Computed values

formula, symmetry, theory, result, measured
Tl2BrF, No. 140, the Bethe-Salpeter equation (on r2SCAN's bands), binding energy of the lowest singlet exciton by the Bethe-Salpeter equation 0.283 eV; height of the first bright exciton above the lowest singlet 0.000 meV; total oscillator strength of the first bright exciton 0.34 per nm³; height of the lowest singlet exciton above the lowest triplet 85.6 meV, -
NiF3, No. 148, "harmonic phonons (r2SCAN+U, with PBEsol+U's Born charges)", "lowest optical phonon at Γ (negative if imaginary) by r2SCAN+U 168 cm⁻¹; highest phonon at Γ without the LO shift by r2SCAN+U 621 cm⁻¹; lowest phonon among the waves that double the cell (negative if imaginary) by r2SCAN+U 100 cm⁻¹; most imaginary phonon (negative, or 0 if there is none) by r2SCAN+U 0 cm⁻¹; top of the phonon spectrum by r2SCAN+U 671 cm⁻¹; mean phonon frequency by r2SCAN+U 336 cm⁻¹", -
Sr4Al6O11Te, No. 8, "an independent-particle absorption spectrum (r2SCAN, shifted to HSE06's gap)", birefringence at 589 nm 0.025; refractive index at 589 nm 1.84; computed height of the onset of absorption above the band gap 0.36 eV, -
Tl2(C3H6)(B12H12), R3, r²SCAN, electronic permittivity by r2SCAN 3.46, -
RbNb4O6, No. 123, r²SCAN, net magnetic moment 0.00 μB/atom, -
KCu2Te2, No. 139, PBEsol, volume 24.8 Å³/atom, -
vacancy-ordered double perovskite K2TiCl6, Fm-3m, r2SCAN+rVV10, density 2.48 g/cm³; energy above competing phases -80 meV/atom; cohesive energy 3.78 eV/atom, density 2.4 g/cm³ (298 K)
Sr(SCN)2, Pnnm, PBEsol, density 2.41 g/cm³, -